DFT results

According to rev-vdW-DF2, the reaction Ti(CH3)Cl3* → Ti(CH3)Cl2* + Cl* on Si-terminated C54-TiSi2(111) (remark: this method missed its lab check) has an activation barrier from the adsorbed reactant of 0.78 eV and an energy of the transition state relative to the gas-phase reactant of -0.32 eV.

At the B3LYP-D4/C-PCM level, the second transition state in the aqueous cleavage of the Si-F bond of Si(OSiH3)3-F (a cluster model of fluorinated SiO2) by acid hydrolysis with H3O⁺ (3 further explicit waters, etchant at 1 mol/L, associative path; at this point: Si-F breaks and 2 H transfers) shows a Si-F distance (bond to the leaving group) of 2.303 Å and a magnitude of the imaginary frequency of 237 cm-1.